crystal, space group, system, functional, result
monoclinic Al2InNP2, "Pm, no. 6", -, MACE-MPA-0 (machine-learned potential), energy of formation -0.5 eV per atom
orthorhombic ordered Hf0.5Zr0.5O2, "Pmmn, no. 59", "(100) face, 7.1 Å thick film", PBE, electron affinity 2.4 eV